Computed values

Task: estimate the r2SCAN+rVV10 result for one H2O molecule in La₂Si₂O₇ in non-crystalline form (saddle point at a single cell's diffusion bottleneck, whose center is 1.57 Å from the closest atom of the guest-free glass, closest contact d(H–O) = 1.39 Å) (remark: a learned potential made the glass; bonds of the glass change; for the intact gas, which may also react with the glass; what the saddle joins is unconfirmed; the barrier is only a lower bound for its path; a lower path may be missing).
Answer: net charge of the molecule from Bader analysis -0.06 e, max. bond length (molecule) 1.046 angstrom, Δr_max of the host atoms 1.90 angstrom, glass strain energy 1.98 eV and residual strain energy after gas removal 0.70 eV

Task: estimate the PBE0-D3(BJ)/SMD//B3LYP-D4 with no outer waters result for the aqueous conversion of [Mo(C2H4NO2)(H2O)4]²⁺ (octahedral, quartet, ligand bound by 1 amine N and 1 carboxyl O) to [Mo(C2H5NO2)(OH)(H2O)4]²⁺ (octahedral, quartet, ligand bound by 1 carboxyl O, protonated at amine N) (balanced by liquid water; ligand, in any protonation state: glycinate) (remark: not checked against measurements).
Answer: standard Gibbs free energy change at 25 °C 15.2 kJ/mol